Computed values

LaPtGa2Al (space group Imm2); DFT (r2SCAN); mean Bader charge (La): 1.55 e; mean Bader charge (Pt): -2.28 e; mean Bader charge (Ga): -0.33 e; mean Bader charge (Al): 1.40 e
Ni2Ta3Zr (space group Fmm2, orthorhombic); DFT (r2SCAN); mean Bader charge (Zr): 1.26 e; mean Bader charge (Ta): 0.42 e; mean Bader charge (Ni): -1.27 e
Zn2Ti8C3N3 (space group P-3m1, trigonal); DFT (r2SCAN); mean Bader charge (Ti): 1.64 e; mean Bader charge (Zn): -0.91 e; mean Bader charge (C): -1.90 e; mean Bader charge (N): -1.86 e
Mn4Co11Ge5 (space group R-3m); DFT (r2SCAN); mean Bader charge (Mn): 0.60 e; mean Bader charge (Co): -0.18 e; mean Bader charge (Ge): -0.09 e
Y6GeC2S3 (space group C2/m); DFT (r2SCAN); mean Bader charge (Y): 1.84 e; mean Bader charge (Ge): -1.93 e; mean Bader charge (C): -2.30 e; mean Bader charge (S): -1.50 e
ordered Mg0.5Zn0.5Ag (space group P4/mmm, tetragonal); DFT (r2SCAN); mean Bader charge (Mg): 1.58 e; mean Bader charge (Ag): -0.80 e; mean Bader charge (Zn): 0.03 e
C22H32NiO4P2S4 (space group P-1, triclinic); r2SCAN+rVV10; mean Bader charge (Ni): 0.59 e; mean Bader charge (H): 0.04 e; mean Bader charge (C): 0.05 e; mean Bader charge (P): 2.62 e; mean Bader charge (O): -1.25 e; mean Bader charge (S): -0.81 e
YO(OH) (space group P21/m); DFT (r2SCAN); mean Bader charge (Y): 2.24 e; mean Bader charge (O): -1.40 e; mean Bader charge (H): 0.56 e
PdUSb (space group P6_3/mmc, hexagonal); DFT (r2SCAN); mean Bader charge (U): 1.54 e; mean Bader charge (Pd): -0.82 e; mean Bader charge (Sb): -0.72 e
BiIn5La6 (space group Immm, orthorhombic); DFT (r2SCAN); mean Bader charge (La): 1.16 e; mean Bader charge (In): -1.12 e; mean Bader charge (Bi): -1.38 e
Ru2AlSr6O12 (space group C2/m, monoclinic); DFT (r2SCAN); mean Bader charge (Sr): 1.59 e; mean Bader charge (Al): 2.59 e; mean Bader charge (Ru): 1.95 e; mean Bader charge (O): -1.34 e
CuPd2Ti3 (space group Cmmm, orthorhombic); DFT (r2SCAN); mean Bader charge (Ti): 1.18 e; mean Bader charge (Pd): -1.35 e; mean Bader charge (Cu): -0.83 e
TiCaN2 (space group Pna2_1, orthorhombic); DFT (r2SCAN); mean Bader charge (Ca): 1.48 e; mean Bader charge (Ti): 2.00 e; mean Bader charge (N): -1.74 e
CsNbSe3 (space group Cmc21); r2SCAN+rVV10; mean Bader charge (Cs): 0.81 e; mean Bader charge (Nb): 1.71 e; mean Bader charge (Se): -0.84 e
ZrInF5 (space group C2/c, monoclinic); DFT (r2SCAN); mean Bader charge (In): 0.96 e; mean Bader charge (Zr): 2.88 e; mean Bader charge (F): -0.77 e
Fe8Ge2B3 (space group Pmmn, orthorhombic); DFT (r2SCAN); mean Bader charge (Fe): 0.35 e; mean Bader charge (Ge): -0.44 e; mean Bader charge (B): -0.63 e